Computed values

compound & symmetry & case & functional & remark & result \\
\hline
H* on P-precovered, Co/Si-terminated CoSi(100) (5.1 P/nm²) & - & lateral cell area: 1.56 nm² & r2SCAN+rVV10//rev-vdW-DF2 & the same calculation in rev-vdW-DF2 missed its lab check on clean surfaces; the slab's lower magnetic state isn't used; the clean surface's cell may differ in width & change in adsorption energy from the clean surface (positive if weaker) 0.00 eV \\
Cu5 cluster adsorbed on clean IrO$_{2}$(110) & - & lowest in energy among the flat-lying isomers & r2SCAN+rVV10 & may include a change of the surface itself; the thin slab distorts & shortest Cu-Cu distance within the cluster 2.41 Å; shortest distance to a surface O atom 1.92 Å; net Bader charge on the cluster 2.05 e; net Hirshfeld spin moment on the cluster 0.0 μB; adhesion energy against the free cluster frozen in this shape (positive if bound) 11.92 eV \\
hexagonal La2O3 & P-3m1 & Ni on La's site, net spin 1 μB at charge -2 and 0 μB at charge -3 & HSE06 hybrid DFT & it has rearranged away from the named sites; a lower electronic state was found; the host also self-traps holes; such energies were too low in their lab check & vertical emission energy if radiative (hole capture at charge -3) 3.25 eV \\
Ti_Ni substitutional defect in amorphous Ni$_{50}$Ta$_{50}$ & - & site average & RPBE on r2SCAN geometries & the same calculation in r2SCAN missed its lab check; a learned potential made the glass; some hops end in hardly any well; only 1 site gave a value; sites were chosen for an easy hop of the host's atom & activation energy of the vacancy hop relative to Ni's own (barrier difference less binding) 0.66 eV \\
Si$_{36}$O$_{75}$H$_{6}$ model of amorphous SiO$_{2}$ with a 1:6 OH-to-Si ratio & - & one NO molecule, single-cell bottleneck, center-to-nearest-atom distance 2.35 Å in the pristine glass, closest approach 2.58 Å between N and O, evaluated at the transition state & r2SCAN+rVV10 & the glass is a bond-switching model; the search can miss sites where the gas takes an electron or reacts & harmonic wavenumber of the guest with the glass held still (highest mode) 1970 cm-1; harmonic wavenumber of the guest with the glass held still (2nd highest mode) 240 cm-1; harmonic wavenumber of the guest with the glass held still (3rd highest mode) 200 cm-1; harmonic wavenumber of the guest with the glass held still (4th highest mode) 130 cm-1; harmonic wavenumber of the guest with the glass held still (5th highest mode) 110 cm-1 \\
As replacing Ga near the interface between an Al$_{2}$O$_{3}$ overlayer and cation-terminated In$_{0.5}$Ga$_{0.5}$As(001) & - & 0.6 Å inside In$_{0.5}$Ga$_{0.5}$As from interface 1, the cation-terminated top In$_{0.5}$Ga$_{0.5}$As (001) surface capped by Al$_{2}$O$_{3}$ & HISS & one site in one model; a metastable level in HSE06; the same calculation in HSE06 missed its lab check & transition level above valence band of In0.5Ga0.5As (+2/+1) 0.72 eV; transition level above valence band of In0.5Ga0.5As (+1/0) 0.45 eV \\
a single Pd adatom at an A step (with a square microfacet) of Au(111) & - & - & RPBE & the same calculation in r2SCAN+rVV10 missed its lab check on barriers & hopping barrier on the upper terrace 0.136 eV; hopping barrier along the step's foot 0.519 eV; barrier for descending the step by a hop, from its upper edge 0.447 eV; Ehrlich-Schwoebel barrier by a hop (descent saddle less terrace saddle) 0.250 eV; barrier for descending the step by exchange, from its upper edge 0.139 eV; Ehrlich-Schwoebel barrier by exchange (descent saddle less terrace saddle) -0.058 eV \\
amorphous InZnO_x (In/Zn = 1/2) & - & Zn atom (bonded to 4 O; 3.18 Å from the defect) at interstitial H (charge -1; as H on metal; nearest metals Zn at 1.6 Å, Zn at 1.7 Å, Zn at 3.2 Å, Zn at 3.2 Å and Zn at 3.2 Å) & r2SCAN meta-GGA & such values missed their lab check; a learned potential made the glass; usually not the lowest form at this charge & quadrupole coupling C_Q of ⁶⁷Zn -18.6 MHz; field-gradient asymmetry η 0.78 \\
Ru 3-mer on clean Si(100) reconstructed p(2×2) with buckled dimers & - & most stable structure found, including reactions with the surface & rev-vdW-DF2 & the same calculation in r2SCAN+rVV10 missed its lab check; an atom lies within the surface; the lowest form lies wholly beneath the top layer; it reacts with the surface, and a lower structure may well be missing & binding energy per atom against isolated adatoms (positive if bound) -0.74 eV; energy per atom relative to the bulk metal 0.20 eV \\
hexagonal GaN & - & complex of Mn substituting for Ga and Zn substituting for Ga, charge +1, spin 1, about Cs symmetry, nucleus: N with 1 Mn at 1.75 Å, 2 Ga at 2.02 Å and 1 Zn at 2.18 Å, 1.75 Å from the atom with the most spin & PBEsol on HSE06 geometries & - & isotropic ¹⁴N hyperfine coupling a -1.02 MHz; axial ¹⁴N hyperfine coupling b (A∥ = a + 2b) -1.53 MHz; quadrupole coupling eQVzz/h of ¹⁴N 0.58 MHz; net spin on the atom (in its Voronoi cell) 0.038 electrons \\
bare anatase TiO$_{2}$(001) & - & etch step *TiCl2 + HCl(g) → *TiCl2-Cl + H (on 1 O) (HCl splitting its H-Cl bond; once the site has reacted with 2 HCl), A = 1.28 nm² per surface cell & r2SCAN+rVV10 & the reference surface relaxed to a lower form; the surface is metastable, as it has a lower form & length of the new Ti-Cl bond in the product 2.26 Å \\
gaseous TaF4(NiPr2)⁺ & - & doublet, cation of: (diisopropylamido)tetrafluorotantalum & ωB97X-D3(BJ) & the ion is at best metastable & zero-point energy 5.572 eV \\
Si dangling bond (backed by three C) with added SH near the interface of SiO2 on the polar faces of 4H-SiC (model 3) & - & depth 0.7 Å in the 4H-SiC, SiO$_{2}$ on Si-face (0001), interface 1 & HISS & one site in one model; shallow levels aren't counted; a lower structure may be missing; its depth differs with its charge & stable charge across the gap of 4H-SiC 0.00 e \\
dissociation of adsorbed PtCl2(CO)2 into adsorbed PtCl(CO)2 and adsorbed Cl on the Si-terminated (011) surface of PtSi (b < a < c setting) precovered with 17.7 Pt per nm² & - & surface cell area 1.58 nm² & r2SCAN+rVV10//rev-vdW-DF2 & the same calculation in rev-vdW-DF2 missed its lab check on clean surfaces' barriers; the surface itself rearranges; an adsorbed state may be short-lived & activation barrier from the adsorbed reactant 0.24 eV \\
clean β-Si$_{3}$N$_{4}$(0001) slab & - & surface Si atom (bonded to 3 N, and to I of the adsorbate; 0.3 Å below the adsorbate-free surface's top heavy atom) beside reacted SiH2I2 (split into H2ISi (on N and Si) and I (on Si)), at a coverage of 0.67/nm² & r2SCAN ΔSCF on r2SCAN+rVV10 geometries & its lab check passed, but had no case like this; the surface is metastable, as it has a lower form; other products may be lower & core-level Si 2p3/2 binding energy (from the vacuum level of the adsorbate-free surface, calibrated to one measured line) 107.04 eV; core-level Si 2p3/2 binding-energy shift (relative to the substrate's own line) 0.23 eV; initial-state part of the Si 2p3/2 shift (relative to the substrate's own line) 0.45 eV; final-state (screening) part of the Si 2p3/2 shift (relative to the substrate's own line) -0.22 eV \\
HfO$_{4}$Si & No. 141 & complex of Ti substituting for Hf and an O-site vacancy, charge -1, spin 1/2, about Cs symmetry, nucleus: O with 1 Si at 1.62 Å, 1 Hf at 2.09 Å and 1 Ti at 2.24 Å, 2.24 Å from the atom with the most spin, mean of 2 alike & r2SCAN on HSE06 geometries & in a test radical the isotropic part was over 25% off the all-electron value & isotropic ¹⁷O hyperfine coupling a 1.61 MHz; axial ¹⁷O hyperfine coupling b (A∥ = a + 2b) -0.89 MHz \\